We ran r²SCAN on the interstitial-substitutional C-F pair, with F replacing Ir and displaced from the ideal lattice site, in iridium (Ir) [Fm-3m] (108-site supercell, 2.44 Å apart, sharing no host neighbours, C beside 5 Ir, F beside 3 Ir) and found that its relaxation volume difference ΔΩ_rel (pair minus sum of isolated defects) is -1.1 Å^3, its greatest distance moved by a host atom is 0.09 angstrom, its partial charge on carbon from Bader analysis is -0.51 e, its minimum C-Ir distance is 2.00 angstrom, its partial charge on fluorine from Bader analysis is -0.65 e and its minimum F-Ir distance is 2.22 angstrom.

We ran HSE on substitutional Li on the Ga site next to a missing N atom in gallium mononitride (GaN) (charge 0, spin 1/2, about Cs symmetry, nucleus: Li with 3 N at 1.95 to 1.96 Å, part of the defect, 3.51 Å from the atom with the most spin) (remark: this charge is never the stable one) and found that its contact hyperfine coupling to the lithium-7 nucleus is -1.06 MHz, its dipolar HFCC A_dip of ⁷Li (A∥ = A_iso + 2A_dip) is 1.19 MHz, its CQ(⁷Li) is -0.43 MHz, its EFG asymmetry (Vxx − Vyy)/Vzz is 0.01, its spin-up minus spin-down electron count in the atom's Voronoi cell is 0.057 electrons and its PAW-sphere p spin population of the atom is 0.001 electrons.

When substitutional Sc on the Hf site next to a missing O atom in monoclinic hafnium(IV) oxide (charge 0, spin 1/2, on the O site with 3 Hf at a mean 2.08 Å, about C1 symmetry, nucleus: O with 2 Hf at 2.02 to 2.04 Å and 1 Sc at 2.12 Å, 3.65 Å from the atom with the most spin) is calculated with HSE, the smallest-magnitude principal value of the ¹⁷O hyperfine tensor is -6.65 MHz, the ¹⁷O HFC principal value Aii (second largest in magnitude) is -6.75 MHz, the ¹⁷O A-tensor eigenvalue of largest magnitude is -13.9 MHz and the core-polarization contribution to the ¹⁷O isotropic hyperfine coupling constant is 1.69 MHz.

When a Ga atom (neighbours O at 1.79, 1.83 and 1.87 Å; H at 1.64 Å; nearest metal Ga at 3.04 Å; 1.64 Å from the defect) at an O vacancy holding one H (charge +1; as H on metal; the missing O was bonded to 1 In and 2 Ga; nearest metals Ga at 1.7 Å, Ga at 1.8 Å, In at 2.6 Å, Ga at 3.3 Å and In at 3.7 Å) in amorphous In-Ga oxide (In:Ga = 1:5) is calculated with r²SCAN (remark: such values missed their lab check; a learned potential made the glass; the sign means little, as η is near 1), the C_Q (e²qQ/h) of ⁷¹Ga is -11.4 MHz and the electric-field-gradient (EFG) asymmetry η is 0.98.

We ran PBEsol on HSE06 geometries on substitutional Cr on the Al site in aluminium nitride (AlN) (charge +2, spin 1/2, about Cs symmetry, nucleus: N with 1 Cr at 1.80 Å and 3 Al at 1.97 to 1.99 Å, 1.8 Å from the atom with the most spin, mean of 2 alike) and found that its isotropic ¹⁴N hfcc is -3.22 MHz, its dipolar hyperfine coupling T of ¹⁴N (A∥ = A_iso + 2T) is 2.13 MHz, its quadrupolar coupling constant CQ for nitrogen-14 is -0.77 MHz and its spin-up minus spin-down electron count in the atom's Voronoi cell is 0.004 electrons.

We ran ωB97M-V/C-PCM//B3LYP-D4 with no outer waters and a literature proton hydration energy on the [WOF4(H2O)]/[WOF4(H2O)]⁻ couple in aqueous solution (remark: the same calculation in ωB97M-V/SMD missed its lab check) and found that its standard reduction potential vs. SHE is 0.21 V.

When a Ga atom (neighbours O at 1.87, 1.89 and 1.93 Å; nearest metal Ga at 2.98 Å; 3.31 Å from the defect) with the most spin in its sphere at an O vacancy holding one H (charge 0; as H on metal; the missing O was bonded to 2 Ga and 1 Zn; nearest metals Ga at 1.8 Å, Ga at 1.9 Å, Zn at 3.3 Å, Ga at 3.3 Å and Ga at 3.3 Å) in amorphous Ga-Zn oxide (Ga:Zn = 2:1) is calculated with HSE06 on r2SCAN geometries (remark: not checked against measurements; a learned potential made the glass; the structure isn't a minimum in HSE06; it may ionize in a larger cell; this method's Ga and In couplings were 30 to 70% too small in two measured radicals; the isotropic part lacks core polarization; this form is never the stable one in HSE06), the ⁶⁹Ga isotropic hyperfine coupling constant is 3348 MHz, the ⁶⁹Ga hyperfine tensor principal component with the smallest absolute value is 3280 MHz, the ⁶⁹Ga HFC tensor principal value of intermediate magnitude is 3282 MHz and the ⁶⁹Ga hyperfine principal value (largest in magnitude) is 3482 MHz.

We ran CCSD(T) with measured sublimation enthalpies on Mo(s) growth from the gas-phase reactants MoF5 + 5 Al(CH3)3 with 5 Al(CH3)2F and 5/2 C2H6 as gaseous by-products and found that its ΔH_rxn(298 K) is -9.68 eV.

When the bond-breaking step Al(C2H5)Cl* → AlCl* + C2H5* on η2-CuAl(001) (b < c < a) terminated in Al/Cu is calculated with RPBE//rev-vdW-DF2 (remark: this method puts whole depositions too far uphill), the reaction energy with each species adsorbed separately is 0.15 eV.

When substitutional Fe on the Ge site in rutile germanium(IV) oxide (charge -1, spin 5/2, about D2h symmetry, nucleus: O with 2 Ge at 1.83 Å and 1 Fe at 1.99 Å, 1.99 Å from the atom with the most spin, mean of 2 alike) is calculated with r2SCAN on HSE06 geometries, the ¹⁷O quadrupolar coupling constant CQ is 6.67 MHz and the spin-up minus spin-down electron count in the atom's Voronoi cell is 0.092 electrons.

When an N atom (bonded to 3 Si at 1.74 to 1.87 Å; 3.5 Å from the defect's centre; 3.7 Å into the amorphous Si3N4 from the interface at the Ga face (0001) of GaN) at an N vacancy (charge -1; 5.3 Å into the amorphous Si3N4 from the interface at the N face (000-1) of GaN) in a stack of GaN with Si3N4 films on its polar faces is calculated with HSE (remark: one small model of the interface), the IAO-derived net atomic charge q(N) in the ground state is -1.09 e.

When an adsorbed Mg monomer on the clean (0001) surface of beta-Si3N4 (unreacted with the surface) is calculated with HSE06+D3(BJ)//r2SCAN+rVV10 (remark: the same calculation in r2SCAN+rVV10 missed its lab check; the intact adatom is only metastable; the surface is metastable, as it has a lower form), the binding energy relative to the free atom (positive = bound) is 3.50 eV.

We ran r2SCAN ΔSCF on r2SCAN+rVV10 geometries on an N atom (in a molecule with no bond to the surface; bonded to 2 C and Hf; accepting an H bond from O; one of 3 alike) of intact adsorbed HfCp(NMe2)3 on α-cristobalite SiO2(101) with 4.9 Q³ silanols/nm² (coverage 0.61 per nm²) (remark: not checked against measurements) and found that its N 1s CLS referenced to N bonded to 2 C and Hf in free CpHf(NMe2)3, average of 3 like atoms is 0.74 eV, its ΔEIS(N 1s) relative to N bonded to 2 C and Hf in gaseous HfCp(NMe2)3, averaged over 3 such atoms is 1.27 eV and its ΔBE_FS(N 1s) vs. N bonded to 2 C and Hf in gas-phase CpHf(NMe2)3, averaged over 3 such atoms is -0.53 eV.

When one He atom in amorphous-phase GeSe2 (at one cell's bottleneck, centred 2.31 Å from the nearest atom of the undisturbed glass, closest contact He to Se 2.67 Å) is calculated with PBE0-D3(BJ) on r2SCAN+rVV10 geometries (remark: not checked against measurements; a learned potential made the glass), the permeation barrier (highest point on the lowest-barrier path through the glass, relative to the free gas) is 0.36 eV and the diffusion barrier (highest point on the lowest-barrier path through the glass, relative to the lowest-energy site) is 0.39 eV.

When an ordered monolayer of the phosphonic acid C11H26NO3P (R-PO(OH)2 → RPO3H* + H*, R = 11-aminoundecyl, H* on a surface anion) on bare rutile TiO2(110) is calculated with BEEF-vdW on rev-vdW-DF2 geometries (remark: not checked against measurements; sensitive to the slab's thickness; a small difference, which magnifies errors; at one density or more, protons moved, so the layer isn't quite the equation's product), the ΔE_rxn per additional molecule for a coverage change from 2.61 to 3.49 nm⁻² (exothermic if negative) is -2.0 eV.

When Ta(CH3O)5 + HCl → Ta(CH3O)4Cl + CH3OH (gas-phase protonolysis) is calculated with ωB97X-D3(BJ), the entropy change of the reaction at 298 K and 1 bar is 10.1 J/(mol K) and the reaction zero-point energy change ΔE_ZPE is 12.0 kJ mol⁻¹.

When the HBr adsorbate on a tetragonal MoSi2(112) slab with Si termination and a pre-existing Br adlayer of 6.5 atoms nm⁻² (1.24 nm² cell) is calculated with r2SCAN+rVV10//rev-vdW-DF2 (remark: the same calculation in rev-vdW-DF2 missed its lab check on clean surfaces; the surface itself rearranges; the layer has a lower arrangement that the search missed), the ΔE_ads (negative for stable adsorption) is -0.24 eV and the adsorption energy difference from the bare surface (positive if weaker) is 0.07 eV.

We ran r²SCAN on Hf-doped InGaZnO4 (R3m, 4% of Zn sites, 4.9×10²⁰ cm⁻³) (crystal with Ga and Zn in separate layers, periodic array of neutral dopants, at the undoped r2SCAN lattice, no spin-orbit coupling) (remark: not checked against measurements) and found that its electron Fermi energy (EF − Ec) from the unperturbed host band structure at the same carrier concentration is 1.135 eV and its DOS(EF) of the pristine host under equivalent rigid-band electron doping is 1.7e+21 per eV per cm³.

When an ordered monolayer of the thiol C11H24S (R-SH → RS* + ½ H2, R = undecyl) on clean Ta(110) is calculated with rev-vdW-DF2 (remark: not checked against measurements; a small difference, which magnifies errors), the ΔE_rxn per additional molecule for a coverage change from 3.72 to 4.35 nm⁻² (exothermic if negative) is -3.3 eV and the ΔE_rxn per additional molecule for a coverage change from 4.35 to 5.21 nm⁻² (exothermic if negative) is -2.6 eV.

When an O atom (neighbours Zn at 1.83 Å (which has 3 O), Zn at 1.96 Å (4 O), Zn at 2.02 Å (4 O), In at 2.40 Å (6 O); 2.82 Å from the defect) at an O vacancy (charge +2; the missing O was bonded to 1 Ga and 3 Zn; nearest metals Zn at 2.2 Å, Ga at 2.2 Å, Zn at 2.2 Å, Zn at 2.6 Å and Ga at 3.2 Å) in amorphous multicomponent oxide with In, Ga and Zn cations in a mole ratio of 2:1:3 is calculated with r2SCAN with half a core hole (remark: such values missed their lab check; a learned potential made the glass; includes a lasting rearrangement of the glass), the O K-edge onset energy relative to that of the same atom in the defect-free cell is 0.02 eV and the O K-edge NEXAFS centroid shift referenced to the same atom without the defect is -0.05 eV.

We ran r²SCAN on substitutional Ge on the Zn site in zinc monoselenide (ZnSe) (charge +2, atom: Zn with 4 Se at 2.42 to 2.57 Å, 4.1 Å from the defect) and found that its ground-state q_Bader(Zn) is 0.81 e and its Zn Bader charge variation ΔQ with respect to the perfect lattice is 0.00 e.

When one impact of a neutral 50 eV Ar atom on p(2×2) buckled-dimer model of the bare Si0.5Ge0.5(100) surface (incident at 55° from the normal, on a line that passes 0.66 Å from Si 3.0 Å below the top and 1.91 Å from Si 1.8 Å below the top, slab at 0 K, depths below the host's highest atom, negative above it) is calculated with r2SCAN molecular dynamics (remark: one trajectory, not a mean), the kinetic energy (KE) of the bombarding particle after 26.1 fs is 47.79 eV, the kinetic energy (KE) of the bombarding particle after 30.3 fs is 47.83 eV, the kinetic energy (KE) of the bombarding particle after 48.3 fs is 28.68 eV, the kinetic energy (KE) of the bombarding particle after 66.1 fs is 22.91 eV, the kinetic energy (KE) of the bombarding particle after 116.9 fs is 3.55 eV and the kinetic energy (KE) of the bombarding particle after 176.5 fs is 4.04 eV.

When a Zn atom (bonded to 3 O; to 4 O without the defect; 3.70 Å from the defect) at an O vacancy (charge 0; the missing O was bonded to 2 Ga and 1 Zn; nearest metals Ga at 1.5 Å, Ga at 1.6 Å, Zn at 2.4 Å, Ga at 3.3 Å and Zn at 3.5 Å) in amorphous In-Ga-Zn oxide (In:Ga:Zn = 1:3:6) is calculated with r²SCAN (remark: not checked against measurements; a learned potential made the glass; with the core hole its sign may differ), the Zn 1s BE shift (initial state only) vs. mean Zn BE of the defect-free film is 0.65 eV and the Zn 1s binding energy shift without final-state effects, relative to the same atom in the absence of the defect is 0.49 eV.

When ZrS2 [P-3m1] (1T polytype, in tension along [0001], other stresses relaxed) is calculated with r2SCAN+rVV10, the transverse strain along [2-1-10] at 12.5% tensile strain is -0.1 % and the transverse strain along [2-1-10] at 15% tensile strain is -0.1 %.